DFT results

Compound & Space group & System & Method & Result \\
\hline
EuAcO₃ & Pnma & - & PBEsol with Hubbard-I f levels & calculated electronic gap E_g in the Hubbard-I treatment, where it is closed or a 4f state defines it 3.3 eV \\
NaHfFeH6 & F-43m & no spin & DFT-PBE & E_form -0.24 eV per atom \\
LaLu₃O₆ & P2₁/m & - & DFT-HSE06 & calculated smallest direct band-gap energy E_g,dir 4.07 eV \\
RbIrF₇ & P1̄ & - & DFT-r2SCAN & E_form -1.93 eV per atom \\
AgTaCl₆ & R3̄ & - & DFT-r2SCAN & calculated band-gap energy 2.26 eV \\
CsTlV₂F₆ & P6̄m2 & - & r2SCAN+U & highest magnetic moment on any atom 2.21 μ_B; saturation magnetization 0.00 T; energy advantage of parallel spin alignment over the best alternative arrangement -116 meV per magnetic atom \\
SiO(SO₄) & I2₁2₁2₁ & - & DFT-HSE06 & calculated smallest direct band-gap energy E_g,dir 7.36 eV; ρ_calc 1.94 g/cm^3; decomposition energy (negative if stable) 10 meV/atom \\
LiBF₄ & P3₁21 & - & G₀W₀@r2SCAN & lowest direct r2SCAN+G0W0 bandgap 14.42 eV; energy of the minimum direct gap above E_g in r²SCAN-based G₀W₀ 0.03 eV \\
RbCuTe₄ & P2₁2₁2₁ & - & DFT-HSE06 & calculated band-gap energy 0.87 eV \\
Li₄MoO₅ & P1̄ & - & DFT-r2SCAN & E_form -2.29 eV per atom \\
Ba₄Sr₂Ta₂O₁₁ & Cm & - & DFT-r2SCAN & magnetization M 0.00 μB per atom \\
NaBa2ReO6 & C2/m & - & DFT-PBE & ρ_calc 6.49 g/cm^3; decomposition energy (negative if stable) -79 meV/atom; atomization energy per atom 5.47 eV per atom \\
LiMn₂O₄ & Imma & element: Li & r2SCAN+U & energy above hull after full Li removal 67 meV/atom \\
Cu3Au-type Mn₃Ge & - & - & DFT-r2SCAN & modulus of rigidity 68 GPa; Young's modulus 160 GPa \\
CsMn2V2O7Cl & Pma2 & - & r2SCAN+U & calculated smallest direct band-gap energy E_g,dir 2.21 eV \\
MnBe₄Si & F4̄3m & - & DFT-r2SCAN & V/N 8.6 Å³ per atom \\
LiAgF4 & C2/m & - & a learned potential, on a structure that the potential relaxed and DFT didn't & equilibrium volume V_0 from ML force field relaxation only (no DFT relaxation) 11.98 Å³ per atom; E_f (MLIP energy and geometry, not DFT-relaxed) -1.724 eV per atom; energy relative to competing phases from a machine-learning potential, on a geometry optimized with the potential but not with DFT 9 meV/atom \\
Tl₂PbCdSe₄ & C2 & compare: mixture & LDA against the same mixture & LDA energy relative to the mixture of competing phases 56 meV/atom \\
NaYHg₂S₄ & C2/m & - & DFT-r2SCAN & magnetization M 0.00 μB per atom \\
(SCl₂)(POCl₃) & P1 & - & r2SCAN+D4 & E_form -0.86 eV per atom \\
Ti₂Cl & P3̄m1 & - & rev-vdW-DF2 & energy cost of exfoliation per unit area (ΔE_exf) 18.9 meV Å⁻² \\
Pd₂F₅ & C222₁ & - & DFT-r2SCAN & calculated band-gap energy 0.59 eV \\
Na₂PdH₄ & P4/mmm & - & r2SCANh & E_form -0.34 eV per atom \\
ZrMn₆Ga₂Ge₄ & P6/mmm & double counting: fixed, kelvin: 600 & PBEsol+DMFT at 600 K with a fixed double counting, paramagnetic & DMFT gap in the paramagnetic phase 0.0 eV; DMFT long-time local moment along one axis in the paramagnetic state, maximum over sites 1.9 μ_B; largest equal-time local moment along one axis in DMFT 2.65 μ_B \\